{"compound": "AuBiNF", "space_group": "P3m1", "method": "optB88-vdW", "atomic volume [Å³/atom]": 19.4}
{"compound": "Ru₃Pt", "space_group": "Pm3̄m", "method": "GGA-PBEsol", "remark": "doubtful", "second-order elastic constant C12 [GPa]": 232.6}
{"compound": "MgCu₂O₄", "space_group": "I4₁/a", "system": "at 3 GPa", "method": "GGA-PBE", "atomic volume [Å³/atom]": 9.8}
{"compound": "NbV₄GaSn₂", "space_group": "I4/mcm", "method": "GGA-PBE", "magnetic moment per atom [μB per atom]": 0.00}
{"compound": "PtTe2", "space_group": "P-3m1", "system": "+2% biaxial strain in the (10-10) plane", "method": "rev-vdW-DF2", "lowest q = 0 optical phonon frequency ν_opt (minus sign if imaginary) [1/cm]": 99.08}
{"compound": "polar orthorhombic HfO₂", "space_group": "Pca2₁", "method": "HSE06@PBE", "theoretical band gap [eV]": 6.19, "experimental value": "HfO2 (monoclinic, P21/c): band gap = 5.7 eV"}
{"compound": "LiBaAs", "space_group": "P6̄m2", "system": "+2.4% biaxial strain in the (0001) plane", "method": "RPBE", "theoretical Eg (direct) [eV]": 0.656}
{"compound": "ScCdInO4", "space_group": "R3m", "method": "r²SCAN", "atomic volume [Å³/atom]": 13.7}
{"compound": "Ta₃WMo₄N₄", "space_group": "P4mm", "system": "+1.5% biaxial strain in the (001) plane, other dimensions held", "method": "PET-MAD-S 1.6 (machine-learned potential)", "ΔE vs. the undeformed cell [meV/atom]": 10.85, "avg. in-plane stress (+ = tension) [GPa]": 9.174}
{"compound": "MgW", "space_group": "Cmmm", "system": "-3% biaxial strain in the (010) plane", "method": "GGA-PBE", "density of states N(E) averaged over approximately EF ± 0.2 eV [states/eV per atom]": 0.557, "ΔE vs. the undeformed cell [meV/atom]": 26.50, "avg. in-plane stress (+ = tension) [GPa]": -8.656}
{"compound": "ordered In₀.₅Al₀.₅As₀.₈₇₅Sb₀.₁₂₅", "space_group": "Pm", "system": "+1% biaxial strain in the (001) plane, other dimensions held", "method": "mBJ", "theoretical band gap [eV]": 0.97}
{"compound": "Mo4As3P", "space_group": "C2", "method": "DFT-LDA", "d_min(Mo–first shell) [Å]": 2.452, "largest Mo–ligand distance in the first coordination shell [Å]": 2.551}
{"compound": "ordered In₀.₇₅Al₀.₂₅N", "space_group": "P3m1", "method": "MACE-MPA-0 (machine-learned potential)", "second-order elastic constant C44 [GPa]": 54.23, "VRH Poisson's ratio": 0.304, "calculated Vickers hardness (empirical relation) [GPa]": 8.875, "speed of sound (longitudinal, polycrystalline) [km/s]": 5.891, "speed of sound (shear waves, polycrystal) [km/s]": 3.124, "ΘD (elastic) [K]": 424.0}
{"compound": "MgCr₄Te₈", "space_group": "R3̄m", "method": "HSE", "theoretical band gap [eV]": 0.00}
{"compound": "YAlO₃", "space_group": "I4/mcm", "method": "GGA-PBEsol", "remark": "without LO-TO splitting", "highest phonon wavenumber at q = 0 (without LO–TO splitting) [1/cm]": 790}
{"compound": "K4CdP2", "space_group": "R-3m", "system": "-1.6% uniaxial strain along [11-20]", "method": "r²SCAN", "lowest q = 0 optical phonon frequency ν_opt (minus sign if imaginary) [1/cm]": 52.61}